DFT results

DFT (PBEsol) predicts that Cu2CdTiS2Se2 [Fmm2] has a G_Hill of 16.45 GPa, a Young's modulus (Voigt–Reuss–Hill average) of 46.01 GPa, a Poisson's ratio ν_H in the Hill approximation of 0.398, an isotropic aggregate V_P of 4.394 km s⁻¹ and a transverse acoustic velocity v_T in polycrystalline form of 1.808 km s⁻¹.